HfZrO4 [R-3m], on the lattice of HfTiO4 by PBEsol => mean distance to the closest neighbouring atom 2.110 angstrom, mean Zr-site bond distance (CN = 8) 2.131 angstrom
CaHgBiF [P4/nmm, tetragonal], lattice parameters set to CaCdBiF values by r2SCAN => mean distance to the closest neighbouring atom 2.722 angstrom, mean Hg-site bond distance (CN = 8) 3.048 angstrom
KNaNb2O6 [R3m], +3.6% shear strain between [0001] and [1-100] by PBE => mean distance to the closest neighbouring atom 2.026 angstrom, distance from sodium to the closest atom in its first coordination shell 2.532 angstrom, first-shell Na bond distance (max.) 2.585 angstrom
WMoSe4, freestanding sheet by PBEsol => mean distance to the closest neighbouring atom 2.518 angstrom, thickness excluding van der Waals radii 3.338 angstrom, a 3.269 angstrom, length of lattice vector b 5.663 angstrom, mean Se-site bond distance (CN = 3) 2.519 angstrom
ilmenite lithium niobate, +2.4% (0001) biaxial strain, out-of-plane dimension fixed by PBEsol => mean distance to the closest neighbouring atom 1.961 angstrom, distance from oxygen to the closest atom in its first coordination shell 1.897 angstrom, first-shell O bond distance (max.) 2.270 angstrom
Ta3VO10 [Amm2, orthorhombic], lattice parameters set to Ta3NbO10 values by PBE => mean distance to the closest neighbouring atom 1.850 angstrom, mean V-site bond distance (CN = 5) 1.849 angstrom
Ga5P2As3 [Cm, monoclinic], uniaxial strain ∥ [100]: +4.5%, transverse dimensions constant by PBEsol => mean distance to the closest neighbouring atom 2.419 angstrom, distance from phosphorus to the closest atom in its first coordination shell 2.386 angstrom, first-shell P bond distance (max.) 2.446 angstrom
Cu2SnP2Cl2 [Fmm2, orthorhombic], lattice parameters set to Cu2GeP2Cl2 values by PBE => mean distance to the closest neighbouring atom 2.315 angstrom, mean Sn-site bond distance (CN = 4) 2.697 angstrom